Computed values

| Crystal | Symmetry | Theory | Remark | Magnetic moment [μB/atom] |
|---|---|---|---|---|
| TlPd5As | P4/mmm, #123 | r2SCAN meta-GGA | - | 0.00 |
| Mg4HfN4 | P-43m | r2SCAN meta-GGA | - | 0.00 |
| Ni2F5 | C2/c, #15 | r2SCAN+U | - | 0.00 |
| PaNdO4 | I41/amd, #141 | r2SCANh | 4f moments left out | 0.00 |
| Ga3BeNi7Ti | P2/m, #10 | r2SCAN meta-GGA | - | 0.00 |
| TiMn3O8 | P-1, #2 | r2SCAN+U | the magnetic order is undecided | 0.58 |
| Tm2AsS | R-3m, #166 | r2SCAN meta-GGA | 4f moments left out | 0.00 |
| TaInTl2Se4 | I-42m, #121 | r2SCAN+rVV10 | - | 0.00 |
| Fe4Ta3Hf2Sr2Sb5S2 | I-4m2, #119 | r2SCAN meta-GGA | - | 0.00 |
| Re14RuOs | P3m1 | r2SCAN meta-GGA | - | 0.00 |
| HgCd2ZnSb4 | P21 | r2SCANh | - | 0.00 |
| Ta3NbMo2C2N4 | P3m1 | r2SCAN meta-GGA | - | 0.00 |